Simulation summary

Calculations on a Cd-for-Ga substitution (Cd_Ga) in beta-Ga₂O₃ (charge +1, spin 1, on the Ga site with 6 O at a mean 2.00 Å, about Cs symmetry, nucleus: Ga with 6 O at 1.93 to 2.04 Å, 2.01 Å from the atom with the most spin, mean of 2 alike) with HSE06 (remark: the isotropic part lacks core polarization) yield a Fermi contact term for ⁶⁹Ga of -26.9 MHz and a dipolar hyperfine coupling T(⁶⁹Ga) (A∥ = A_iso + 2T) of 0.17 MHz.

Calculations on a free-standing (111) film of 6 cation layers cut from monoclinic (P21/c) HfO2 (bare, doped with 1 Si for Hf per 49 Å² cell, dopants in the second cation layer) with one-shot HSE06 on r²SCAN+rVV10 orbitals and geometries (remark: not checked against measurements) yield a Si substitution energy referenced to α-cristobalite (taken up) and monoclinic HfO₂ (given off) of 1.646 eV per Si.